First-principles data

Q: What does r2SCAN give for 3C-SiC (F-43m)?
A: The calculated lowest direct band-gap energy E_dir is 5.079 eV.
As measured, it has a smallest direct gap of 6.0 eV (3C, 298 K).